MgZnAs2O7 [C2], C2 order with 33% unlike pairs; GGA-PBEsol; hole mass (harmonic mean over directions) 3.422 m_e
wolframite-type MgWO4 [P2/c, monoclinic]; GGA-PBEsol (remark: doubtful); hole mass (harmonic mean over directions) 2.444 m_e
Ga4SeS3, freestanding sheet, +1.6% uniaxial strain in its plane, at right angles to a shortest lattice vector; GGA-PBEsol (remark: doubtful); hole mass (harmonic mean over directions) 2.608 m_e
LaBiAl2O6 (lanthanum bismuth aluminum oxide) [I-42m, tetragonal]; GGA-PBE; hole mass (harmonic mean over directions) 1.190 m_e